* a-InGaZnO₄ (cooling rate 3 K/ps), O atom (bonded to 2 In, 1 Ga and 1 Zn; to 1 In, 1 Ga and 1 Zn without the defect; 3.04 Å from the defect) at an O vacancy holding one H (charge -1; as H on metal; the missing O was bonded to 2 In and 1 Zn; nearest metals Zn at 1.4 Å, Ga at 1.5 Å, In at 2.4 Å, Zn at 2.9 Å and Zn at 3.5 Å): r²SCAN (remark: such values missed their lab check; a learned potential made the glass; metals trap two of the electrons, and in HSE06 such forms are almost never as stable as charge +1; the sign means little, as η is near 1) quadrupole coupling C_Q of ¹⁷O -3.38 MHz, field-gradient asymmetry η 0.91